First-principles data

formula	space group	functional	remark	E_onset (direct absorption, α = 1/μm) [eV]	calculated energy difference ΔE (absorption onset minus band gap) [eV]	E_onset (direct absorption, α = 10/μm) [eV]	coefficient of direct absorption for 589 nm light [per μm]	limiting efficiency of a 0.5-micrometre-thick solar cell based on the direct absorption spectrum [%]
rhombohedral AlBiO3	R3m	r2SCAN shifted to the HSE06 gap with spin–orbit coupling	-	3.78	0.09	4.11	0.00	0.3
Nd2CuGe2O8	Cm	r2SCAN shifted to the HSE06 gap	4f levels left out	4.08	0.12	4.09	0.00	0.0
triclinic C15H18N2O3	P-1	r2SCAN+rVV10 shifted to the HSE06 gap	-	2.96	0.11	3.55	0.00	4.2
monoclinic RbS2IO8	C2/m	r2SCAN shifted to the HSE06 gap	-	4.49	0.32	4.60	0.00	0.0